First-principles data

r2SCAN+D3(BJ) predicts that ordered Sn0.375Ge0.625 (Pm, #6) has a near-Fermi-level density of states (DOS, window half-width ≈ 0.4 eV) of 0.050 states/eV per atom.
GFN1-xTB (tight binding) gives Mo3ReS8 (Pmm2, #25) (-3% biaxial strain parallel to (010)) (remark: doubtful: it relaxed to a cell whose proportions differ from the given one's by over 8%) a near-Fermi-level density of states (DOS, window half-width ≈ 0.4 eV) of 0.234 states/eV per atom, a ΔE vs. the undeformed cell of 18.70 meV atom⁻¹ and an avg. in-plane stress (+ = tension) of -5.734 GPa.
LDA predicts that Ga5AlN3Sb3 (Pm) has a near-Fermi-level density of states (DOS, window half-width ≈ 0.4 eV) of 0.137 states/eV per atom.
r²SCAN gives Li7TiO6 (R3) a near-Fermi-level density of states (DOS, window half-width ≈ 0.4 eV) of 0.368 states/eV per atom.
PBE gives Al8C5 (R-3m) a near-Fermi-level density of states (DOS, window half-width ≈ 0.4 eV) of 0.226 states/eV per atom.
PBEsol gives Zr4Ta3N7 (C2/m) a near-Fermi-level density of states (DOS, window half-width ≈ 0.4 eV) of 0.376 states/eV per atom.
PBE gives BaO6RuSrTi (I-4m2, #119) a near-Fermi-level density of states (DOS, window half-width ≈ 0.4 eV) of 0.286 states/eV per atom, a DOS spin polarization near E_F of -52.98 % and a maximum local spin moment of 1.061 μ_B.
TPSS gives B4MoV (P-6m2, #187) a near-Fermi-level density of states (DOS, window half-width ≈ 0.4 eV) of 0.315 states/eV per atom.